With rev-vdW-DF2, we obtain for AlCl3 adsorbed on Al/Sc-terminated Al3Sc(111) (remark: this method missed its lab check) a binding energy to the surface (negative if bound) of -1.80 eV and a formation energy, ΔE_form, using solid Al, HCl gas and H2 gas as references of -4.80 eV.
With ωB97M-V//ωB97X-D3(BJ), we obtain for gaseous Ru(Me-amd)2 (name: bis(N,N'-dimethylacetamidinato)ruthenium) (remark: a ground state's spin is unsure) an energy change on structural relaxation of the cation after vertical ionization of -0.18 eV.
Calculations on a shorted capacitor of wurtzite ZnO (0001) between Si-ended CoSi2(111) electrodes (8 cation planes thick, fluorite-type CoSi2 strained to fit the film, abrupt single-domain model) with PBEsol on r²SCAN+rVV10 geometries (remark: not checked against measurements; an electrode reconstructed; carriers spilled into the film in r2SCAN+rVV10, so barriers and fields reflect a pinned band edge, not the interface) yield an out-of-plane electric field E_film (negative if opposed to the polarization P) of 4.5 MV/cm.
Calculations on the reaction MoCl5 → MoCl4* + Cl* at a full inhibitor layer of pinacolborane (bound by HBpin → BC6H12O2* + ½ H2; 2.6 per nm²) on clean molybdenum (110) surface (supercell area of 1.54 nm²) with r²SCAN+rVV10 (remark: not checked against measurements; a product has no bond to the surface, and might desorb) yield an energy change of reaction from isolated reactants to adsorbed products of -2.30 eV.
With HSE06 on r²SCAN geometries, we obtain for an O atom (bonded to 4 Zn; 3.17 Å from the defect) at interstitial H (charge -1; as a hydroxyl; nearest metals In at 2.3 Å, Zn at 2.4 Å, Zn at 2.6 Å, In at 2.7 Å and Zn at 2.7 Å) in amorphous In-Zn oxide (In:Zn = 1:3) (remark: such values missed their lab check; a learned potential made the glass; it may ionize in a larger cell; metals trap two of the electrons, and in HSE06 such forms are almost never as stable as charge +1) a ¹⁷O NMR quadrupolar coupling parameter C_Q of -1.42 MHz.
Calculations on gaseous TiF4(NHMe2)⁻ (doublet, anion of: (dimethylamine)tetrafluorotitanium) with ωB97X-D3(BJ) yield a stockholder (Hirshfeld) charge on Ti of 0.38 e, a minimum Hirshfeld charge on a single F atom of -0.39 e, a most positive Hirshfeld charge on a single F atom of -0.35 e, a Hirshfeld charge on the dimethylamine ligand of 0.08 e, a Hirshfeld spin population ρ_spin(Ti) of 0.89 and a minimum F atomic spin population (Hirshfeld) of 0.01.
With HSE06, we obtain for Sn on Ga's site in free-standing monolayer GaSe (remark: such sites, shapes and spins missed their lab check) a total magnetic moment (spin only) in charge state -1 of 0.0 μ_B, a shortest Sn–Ga interatomic distance at charge -1 of 2.71 angstrom and a net atomic charge of Sn from Bader analysis, charge state -1 of 0.72 e.
Calculations on polar orthorhombic (Pca21) ZrO2 with La on 3.12% of the cation sites, Y on 3.12% of the cation sites and compensating vacancies on 1.56% of the O sites (stress-free, one quasi-random Zr30LaYO63 cell, single domain, axis 1 the long one and 3 along the polarization as counted from fluorite) with PBEsol (remark: not checked against measurements) yield a piezoelectric modulus d33 of -2.9 pm/V, a piezoelectric modulus d31 of -1.5 pm/V, a piezoelectric modulus d32 of -3.8 pm/V, a piezoelectric modulus d15 of -2.9 pm/V, a piezoelectric modulus d24 of 9.3 pm/V and a piezoelectric strain coefficient d33,f of a laterally clamped film, along c of -4.66 pm/V.
Calculations on adsorbed WCl5 on an unsupported MoS2 monolayer (adsorbed as the whole molecule, 0.72 per square nanometre) with r²SCAN+rVV10 yield a net QTAIM charge of the adsorbate of -0.02 e, a vacuum level shift upon adsorption of -0.12 eV and a modulus of the adsorbate's Hirshfeld-projected spin magnetic moment of 0.99 μ_B.
Calculations on Ru(0001) with one top-layer Ru atom replaced by Br (relaxed Br position: off-site) with BEEF-vdW on rescaled rev-vdW-DF2 geometries (remark: the same calculation in rev-vdW-DF2 missed its lab check on pure metals) yield a reaction energy for substituting Br for Ru, consuming HBr(g) and yielding ½ H2(g) and Ru(s) of -0.50 eV and an E_segr from a like site at 4.2 Å depth to this site (negative if exothermic) of -4.82 eV.
With ωB97M-V/C-PCM//B3LYP-D4, we obtain for oxidative attack by H2O2 on the Ge–H bond of GeH3-H in water (extra explicit H2O: 3, etchant: 1 mol/L, mechanism: one-step oxidation) (remark: this method missed its lab check; the change with temperature is unreliable; B3LYP-D4 and ωB97M-V disagree, so the saddle may be misplaced; probably too high, as this functional overestimates saddles with a long O-O bond; ωB97M-V's barriers for Ge and SiGe are far above those from measured etch rates) a per-bond log10 TST rate (rate in s⁻¹) for 1 M etchant at T = 80 °C of -14.2.
With PBEsol + Boltzmann transport with a constant mean free path, we obtain for Co3ZrB2 (P6/mmm, no. 191) (r2SCAN-optimized geometry) (remark: the same calculation in r2SCAN missed its lab check; the lattice has imaginary phonons at 295 K in one or more functionals; the mean Hall coefficient's sign depends on the scattering that is assumed; so anisotropic that a polycrystal's value can lie far from the mean) a 295 K ordinary Hall coeff. (low field, B along a, − for electrons, + for holes) of 0.669 ×10⁻¹⁰ m³/C, a low-field ordinary Hall coeff. (295 K, B ∥ c, n-type negative) of -3.05 ×10⁻¹⁰ m³/C and an orientationally averaged weak-field ordinary Hall coefficient at 295 K of -0.569 ×10⁻¹⁰ m³/C.
Calculations on NaCl-type Al0.67Sc0.33N with Gd substituting 12.5% of the cations (zero pressure, one Al26Sc16Gd6N48 SQS) with r²SCAN+rVV10 yield a mean Bader net atomic charge on aluminum of 2.50 e, a mean Bader net atomic charge on scandium of 1.89 e, a mean Bader net atomic charge on gadolinium of 1.87 e and a mean Bader net atomic charge on nitrogen of -2.22 e.
With B2GP-PLYP-D3(BJ)//ωB97X-D3(BJ), we obtain for the gas-phase dissociation TeMe(CF3) → Te(CF3) + CH3 (remark: not checked against measurements) a dissociation energy at 0 K of 2.28 eV.
With CCSD(T)//ωB97X-D3(BJ), we obtain for the gas-phase dissociative electron attachment e⁻ + IrH(CO)3 → Ir(CO)3⁻ + H (remark: not checked against measurements) a reaction threshold energy from thermochemistry at 0 K of 0.79 eV.
With LDA, we obtain for wurtzite GaN alloyed with Zn and Nb at 25% and 12.5% of the cation sites, respectively (zero pressure, one Ga30Zn12Nb6N48 SQS) (remark: the same calculation in r2SCAN+rVV10 missed its lab check) a high-frequency relative permittivity ε∞ perpendicular to c of 6.82 and an ion-clamped dielectric constant parallel to c of 7.32.
With r²SCAN+rVV10//rev-vdW-DF2, we obtain for Ta(NH2)Cp(CO)3 adsorbed on N-terminated ε-TaN(10-11) (remark: the same calculation in rev-vdW-DF2 missed its lab check) a ΔEf (vs. Ta(s), CH4(g), H2O(g), NH3(g), H2(g)) of 6.65 eV.
With HSE06 on r²SCAN geometries, we obtain for an O atom (bonded to 1 Ga and 2 Zn; 2.85 Å from the defect) at an O vacancy holding one H (charge -1; as H on metal; the missing O was bonded to 1 In, 1 Ga and 1 Zn; nearest metals Zn at 1.6 Å, Ga at 2.0 Å, In at 2.5 Å, Ga at 3.2 Å and Zn at 3.7 Å) in low-density a-InGaZnO4 model with ρ = 4.75 g·cm⁻³ (remark: such values missed their lab check; a learned potential made the glass; metals trap two of the electrons, and in HSE06 such forms are almost never as stable as charge +1) a ¹⁷O NMR quadrupolar coupling parameter C_Q of 4.39 MHz.
With HSE06 on r²SCAN geometries, we obtain for a Zn atom (bonded to 4 O; 3.46 Å from the defect) at an O vacancy (charge +2; the missing O was bonded to 2 In and 1 Zn; nearest metals In at 2.0 Å, In at 2.1 Å, Zn at 2.8 Å, Zn at 3.3 Å and Zn at 3.5 Å) in amorphous In-Zn-O with In:Zn = 1:1 (remark: such values missed their lab check; a learned potential made the glass) a ⁶⁷Zn quadrupolar coupling constant C_Q of 28.4 MHz.
With dielectric-dependent range-separated hybrid r²SCAN, we obtain for Si on B's site in free-standing monolayer h-BN (remark: the conduction band edge is a weakly bound state; such values missed their lab check) a donor ionization energy (0/+) of 4.90 eV and a charge-state transition level (-/0) under the CBM of 1.96 eV.
With ωB97M(2)//PBE0-D3(BJ), we obtain for the gas-phase reaction HfCl3(NCO) → HfCl3 + NCO (remark: not checked against measurements) a reaction enthalpy for bond cleavage at 298 K of 522.0 kJ mol⁻¹.
Calculations on one Cl2 molecule in hydrogenated amorphous carbon (a-C:H, 36 at.% H, C96H54 cell) (energetically preferred site in one glass model, centered 1.14 Å from the nearest atom of the unperturbed network, closest approach Cl–H at 2.44 Å) with r²SCAN on r²SCAN+rVV10 geometries (remark: not checked against measurements; the glass is a bond-switching model; for the intact gas, which may also react with the glass) yield a dissolution energy (referenced to the free gas, negative if favorable) of 2.14 eV.
With LAK + Landauer transport, we obtain for the Σ67 (337)[1-10] symmetric tilt grain boundary in fcc Rh (remark: the same calculation in r2SCAN missed its lab check; a lower structure may exist) a specific resistance (resistance × area) of 0.289 fΩ m², an electron reflection coefficient R (mean) of 40.6 % and a specific Landauer conductance (per unit area) of 1.404 ×10¹⁵ S/m².
With CCSD(T)//PBE0-D3(BJ), we obtain for the gas-phase reaction SnCl3(OCH2CF3) → SnCl3 + OCH2CF3 (remark: not checked against measurements) a reaction enthalpy for bond cleavage at 298 K of 320.0 kJ mol⁻¹.